DFT results

According to HSE, monoclinic NiVO4 (C2/m, no. 12) has a ΔH_f of -1.8 eV per atom.